Calculated properties

Cl-loss channel forming AsOCl2⁻ in DEA to gaseous AsOCl3 / B2GP-PLYP-D3(BJ)//ωB97X-D3(BJ) (remark: not checked against measurements) / thermochemical threshold energy at 0 K: -1.43 eV
the gas-phase dissociative electron attachment e⁻ + InCl3(OH2) → InCl2(OH2)⁻ + Cl / B2GP-PLYP-D3(BJ)//ωB97X-D3(BJ) (remark: not checked against measurements) / thermochemical threshold energy at 0 K: 0.57 eV
the gas-phase ion-pair formation e⁻ + Bi(NH2) → Bi⁺ + NH2⁻ + e⁻ / PBE0-D3(BJ)//ωB97X-D3(BJ) (remark: not checked against measurements; an atom's spin-orbit lowering may be too small) / thermochemical threshold energy at 0 K: 8.85 eV
the gas-phase dissociative ionization e⁻ + n-C3F7OCH3 → CH3OCFCF2CF3⁺ + F + 2 e⁻, parent molecule: heptafluoropropyl methyl ether / ωB97M-V//ωB97X-D3(BJ) / thermochemical threshold energy at 0 K: 12.54 eV
the gas-phase dissociative electron attachment e⁻ + ZnH → Zn + H⁻ / PBE0-D3(BJ)//ωB97X-D3(BJ) (remark: not checked against measurements) / thermochemical threshold energy at 0 K: 0.33 eV
gas-phase ion-pair formation e⁻ + Co(OMe)2 → Co(OMe)⁻ + OCH3⁺ (rearranged) + e⁻ / PBE0-D3(BJ)//ωB97X-D3(BJ) (remark: not checked against measurements) / thermochemical threshold energy at 0 K: 9.91 eV
the gas-phase dissociative electron attachment e⁻ + CHBrI → CHBr⁻ + I / CCSD(T)//ωB97X-D3(BJ) (remark: not checked against measurements) / thermochemical threshold energy at 0 K: 0.88 eV
gas-phase dissociative electron attachment e⁻ + Ta(vinyl)F4 → TaF4 + C2H3⁻ / B2GP-PLYP-D3(BJ)//ωB97X-D3(BJ) (remark: not checked against measurements) / thermochemical threshold energy at 0 K: 2.88 eV
the gas-phase dissociative electron attachment e⁻ + CoCl(CO)2 → Co(CO)2 + Cl⁻ / B2GP-PLYP-D3(BJ)//ωB97X-D3(BJ) (remark: not checked against measurements; the double hybrid and the other functionals disagree; spin-contaminated) / thermochemical threshold energy at 0 K: -0.54 eV
dissociative electron attachment to gas-phase OsS yielding S⁻ and Os / ωB97M-V//ωB97X-D3(BJ) (remark: not checked against measurements; includes a large, rough spin-orbit shift) / thermochemical threshold energy at 0 K: 1.74 eV
gas-phase ion-pair formation e⁻ + ZnH(OSiMe3) → ZnH⁺ + OSiMe3⁻ + e⁻ / PBE0-D3(BJ)//ωB97X-D3(BJ) (remark: not checked against measurements) / thermochemical threshold energy at 0 K: 9.58 eV
dissociative electron ionisation of an isolated CFBr2I molecule giving neutral CFBr2, I⁺ and 2 outgoing electrons / CCSD(T)//ωB97X-D3(BJ) / thermochemical threshold energy at 0 K: 12.10 eV
the gas-phase dissociative ionization e⁻ + SnHEt3 → SnHEt2⁺ + C2H5 + 2 e⁻ / PBE0-D3(BJ)//ωB97X-D3(BJ) (remark: not checked against measurements) / thermochemical threshold energy at 0 K: 9.11 eV
the gas-phase dissociative ionization e⁻ + GeCl2(py) → GeCl(py)⁺ + Cl + 2 e⁻, py: pyridine / ωB97M-V//ωB97X-D3(BJ) (remark: not checked against measurements) / thermochemical threshold energy at 0 K: 9.86 eV
electron-induced breakup of a free Hf(NCO) molecule into atomic hafnium, the NCO⁺ cation and 2 outgoing electrons / r2SCAN-D4//ωB97X-D3(BJ) (remark: not checked against measurements; an atom's spin-orbit lowering may be too small) / thermochemical threshold energy at 0 K: 16.95 eV
the gas-phase ion-pair formation e⁻ + WOBr4 → WOBr3⁺ + Br⁻ + e⁻ / PBE0-D3(BJ)//ωB97X-D3(BJ) (remark: not checked against measurements) / thermochemical threshold energy at 0 K: 6.65 eV
Cl-loss channel forming MoCl2Br⁻ in DEA to gaseous MoCl3Br / r2SCAN-D4//ωB97X-D3(BJ) (remark: not checked against measurements) / thermochemical threshold energy at 0 K: 1.28 eV
gas-phase ion-pair formation e⁻ + SnMe2Cl2 → SnMeCl2⁻ + CH3⁺ + e⁻ / PBE0-D3(BJ)//ωB97X-D3(BJ) (remark: not checked against measurements) / thermochemical threshold energy at 0 K: 9.78 eV
gas-phase dissociative electron attachment e⁻ + Si(NEt2)(OMe)2 → Si(OMe)2 + NEt2⁻ / PBE0-D3(BJ)//ωB97X-D3(BJ) (remark: not checked against measurements) / thermochemical threshold energy at 0 K: 1.35 eV
electron attachment to an isolated ZnCl(OCH2CF3) molecule with dissociation into neutral ZnCl and the OCH2CF3⁻ anion / ωB97M-V//ωB97X-D3(BJ) (remark: not checked against measurements) / thermochemical threshold energy at 0 K: 1.26 eV
gas-phase dissociative electron attachment e⁻ + ZrF4(NMe3) → ZrF3(NMe3)⁻ + F / PBE0-D3(BJ)//ωB97X-D3(BJ) (remark: not checked against measurements) / thermochemical threshold energy at 0 K: 6.40 eV
the gas-phase dissociative ionization e⁻ + RuO2F → RuO2 + F⁺ + 2 e⁻ / ωB97M-V//ωB97X-D3(BJ) (remark: not checked against measurements) / thermochemical threshold energy at 0 K: 21.29 eV
the gas-phase dissociative electron attachment e⁻ + ReF3 → ReF2⁻ + F / ωB97M-V//ωB97X-D3(BJ) (remark: not checked against measurements) / thermochemical threshold energy at 0 K: 2.73 eV
gas-phase dissociative electron attachment e⁻ + MeNHNH2 → NH2NHCH2 + H⁻, parent molecule: methylhydrazine / CCSD(T)//ωB97X-D3(BJ) (remark: not checked against measurements) / thermochemical threshold energy at 0 K: 3.22 eV
the gas-phase dissociative electron attachment e⁻ + SnMe3I → SnMe2I⁻ + CH3 / PBE0-D3(BJ)//ωB97X-D3(BJ) (remark: not checked against measurements) / thermochemical threshold energy at 0 K: 0.45 eV
the gas-phase dissociative ionization e⁻ + ZrCl4(AsH3) → ZrCl4 + AsH3⁺ + 2 e⁻ / r2SCAN-D4//ωB97X-D3(BJ) (remark: not checked against measurements) / thermochemical threshold energy at 0 K: 9.97 eV
electron-induced cleavage of a free Al(CF3)Cl2 molecule into neutral AlCl2, the CF3⁺ fragment ion and 2 outgoing electrons / PBE0-D3(BJ)//ωB97X-D3(BJ) (remark: not checked against measurements) / thermochemical threshold energy at 0 K: 12.12 eV
reaction PtI3(g) + e⁻ → PtI2⁺(g) + I(g) + 2e⁻ / PBE0-D3(BJ)//ωB97X-D3(BJ) (remark: not checked against measurements; includes a large, rough spin-orbit shift) / thermochemical threshold energy at 0 K: 10.67 eV
dissociative electron ionisation of an isolated AlClBr molecule giving neutral AlBr, Cl⁺ and 2 outgoing electrons / r2SCAN-D4//ωB97X-D3(BJ) (remark: not checked against measurements) / thermochemical threshold energy at 0 K: 16.38 eV
the gas-phase dissociative electron attachment e⁻ + Ta(NtBu)(OH)3 → Ta(OH)3⁻ + NtBu / PBE0-D3(BJ)//ωB97X-D3(BJ) (remark: not checked against measurements) / thermochemical threshold energy at 0 K: 5.85 eV
electron-induced cleavage of a free CoH(CO) molecule into neutral CoH, the CO⁺ fragment ion and 2 outgoing electrons / CCSD(T)//ωB97X-D3(BJ) (remark: not checked against measurements; spin-contaminated) / thermochemical threshold energy at 0 K: 15.58 eV
gas-phase dissociative electron attachment e⁻ + Bi(vinyl) → Bi + C2H3⁻ / ωB97M-V//ωB97X-D3(BJ) (remark: not checked against measurements) / thermochemical threshold energy at 0 K: 1.49 eV